Calculated properties

formula, space group, theory, D(E) averaged from about 0.2 eV below to about 0.2 eV above EF [states/eV per atom], isotropic shear modulus μ (Hill approximation) [GPa], E_VRH [GPa], single-crystal elastic constant C11 [GPa], single-crystal elastic constant C12 [GPa], single-crystal elastic constant C13 [GPa]
Hf-Ga-Al compound HfGaAl₂, P4/mmm, SG4, 0.445, 56.20, 143.9, 177.7, 86.16, 75.94